Pb8Cr7OsO32 (P1) (element: Os) was studied in r²SCAN, with a core hole, where its mean Os 4f7/2 binding energy with a core hole equals 53.55 eV and its range of the Os 4f7/2 binding energies over the sites equals 0.00 eV.